First-principles data

## α-cristobalite SiO₂(101) with a single-silanol density of 4.9 nm⁻², band of the Si-O stretch of OH bonded to Si (mixed with the motion of the slab's own bonds; 2 modes per cell) at the reacting site before the step O-HfI3* + H2S → O-HfI2(SH)* + HI (earlier: HfI4 binds at O-H and loses I as HI), 1.6 nm² surface cell
r2SCAN+rVV10 results
mean internuclear distance r of the bonds taking part in the stretch: 1.616 Å
longitudinal interatomic force constant (Cartesian IFC) of the bond: 28.4 eV/Å²
band composition (share of the assigned motion): 77 %